crystal & symmetry & functional & result \\
\hline
CuInSe$_{2}$ (copper indium diselenide) & P3m1 & DFT-LDA & lowest ω$_{opt}$(Γ) (< 0 if imaginary) 32.73 cm-1 \\
Pb$_{4}$KCs$_{3}$O$_{6}$ & R3 & GGA-PBEsol & total (electronic + ionic) dielectric constant 10.7 \\
Cu$_{3}$Ta & P$\bar{6}$m2 & r²SCAN & resistivity–mean free path product in the basal plane 7.300 10⁻¹⁶ Ω m²; (ρλ)_c 13.39 10⁻¹⁶ Ω m² \\
Zr2Ir3Al2 & R-3m & GGA-PBEsol & E$_{f}$ -0.79 eV/atom \\